Within vdW-DF-cx, TlSnIrBr6 in R3 is found to have a density ρ of 6.40 g/cm^3 and an energy relative to competing phases of 41 meV per atom. VCo2Cu in Fm-3m was studied in r²SCAN, where its K0 equals 193 GPa. NaFe3Pd4 in Pmmm was studied in r²SCAN, where its calculated band gap equals 0.00 eV. Within r2SCAN+rVV10, CdTcI₂Cl₄ in No. 2 is found to have an atomic volume of 27.2 A^3/atom. Within PBE, LaTeI in Pnma is found to have a total magnetic moment per atom of 0.00 μB/atom. Within r2SCAN+rVV10, Cs₂HgCoCl₆ in No. 225 is found to have a maximum local moment m_max of 2.56 Bohr magnetons and a magnetic polarization J of 0.00 T. Within r²SCAN, Eu3ZnN in Pm-3m is found to have a K0 of 48 GPa. Within PBE, VOs in No. 221 is found to have an atomic volume of 13.8 A^3/atom. GdCoIr₂B₂ in No. 65 was studied in r²SCAN, where its density ρ equals 13.74 g/cm^3, its energy relative to competing phases equals 44 meV per atom, its cohesive energy (E_coh) equals 6.54 eV/atom and its Fermi-level density of states equals 0.22 per eV per atom. Within r²SCAN, Rb₂PbBi₂ in No. 72 (non-spin-polarized) is found to have an atomic volume of 47.7 A^3/atom. Within PBE, cubic Laves phase EuPt₂ is found to have a shear modulus of 59.2 GPa and a Young's modulus of 155 GPa. Within HSEsol, vacancy-ordered double perovskite Rb2TeBr6 in Fm-3m is found to have an atomic volume of 34.2 A^3/atom. Within r2SCAN+D4, GaRhI6 in Fdd2 is found to have a formation enthalpy of -0.41 eV/atom. Within r²SCAN, PbCuO₂ in No. 74 is found to have a density ρ of 8.86 g/cm^3, an energy relative to competing phases of 37 meV per atom and a cohesive energy (E_coh) of 4.05 eV/atom. Within PBE, BiVO4 in C2 is found to have a density ρ of 2.69 g/cm^3, an energy relative to competing phases of 144 meV per atom and a cohesive energy (E_coh) of 5.24 eV/atom. Experiment gives BiVO4 (pucherite, Pbcn) a density of 6.57 g/cm³ (calculated from X-ray cell). Within PBEsol, Tl₂AgBSe₄ in No. 7 is found to have a calculated band gap of 0.48 eV. Cs₃MnBr₅ in No. 140 was studied in r2SCAN+rVV10, where its calculated band gap equals 3.88 eV. half-Heusler ThPtSn was studied in PBEsol, where its calculated smallest direct band-gap energy Eg,dir equals 0.78 eV. CaSi₂CN₂ in No. 4 was studied in r²SCAN, where its shear modulus equals 117 GPa and its Young's modulus equals 291 GPa. Within r2SCAN+rVV10, CsAg₂PS₄ in No. 121 is found to have a formation enthalpy of -0.57 eV/atom. Within r2SCAN+U, Rb₂MgCrF₆ in No. 65 is found to have an energy relative to competing phases of 30 meV per atom. Within optB86b-vdW, KErTe₂ in No. 166 (remark: 4f moments left out) is found to have a total magnetic moment per atom of 0.00 μB/atom. Within r2SCAN+U, Sr₂NiTaO₆ in No. 87 is found to have a density ρ of 7.03 g/cm^3, an energy relative to competing phases of 27 meV per atom and a Fermi-level density of states of 0.08 per eV per atom. Ho2S3 in P6322 was studied in r²SCAN, where its density ρ equals 5.69 g/cm^3 and its energy relative to competing phases equals 136 meV per atom. As measured, Ho2S3 (monoclinic, P21/m) has a density of 5.92 g/cm³.